DFT results

With r²SCAN on r²SCAN+rVV10 geometries, we obtain for a surface Pd atom (bonded to 9 Pd, and to Si of the adsorbate; level with the adsorbate-free surface's top heavy atom; one of 2 alike) beside reacted SiHCl3 (split into Cl3Si (on Pd) and H (on Pd)) on bare Pd(111) (coverage 0.95 per nm²) (remark: other products may be lower) a net Bader charge of the palladium atom in the ground state of -0.15 e and a Bader charge of Pd with the core hole (hole charge included) of 0.09 e.